According to HISS, interstitial O near the interface of amorphous SiO2 on amorphous InGaZnO4 (1.6 Å into the amorphous SiO2 from interface 2, bonded to 2 O at charge +2, bonded to 2 Si at charge -2) (remark: one site in one model; the defect moves or rebonds away from this site; not converged with the cell's size; the same calculation in HSE06 missed its lab check) has an ε(0/-2) − E_VBM, a-InGaZnO4 of 2.77 eV.
According to DFT-HSE06, an O vacancy with 2 of its neighboring O swapped for 2 N, near the a-Al2O3/a-InGaZnO4 interface (2.4 Å into the amorphous InGaZnO4 from interface 1) (remark: one site in one model; one charge is only metastable; the glass itself may hold the carrier; a nearby site is lower; a lower state of another sort isn't counted; the defect moves or rebonds away from this site; includes a wider rearrangement of the stack; this method missed its lab check) has an ε(+2/+1) − E_VBM, a-InGaZnO4 of 3.49 eV.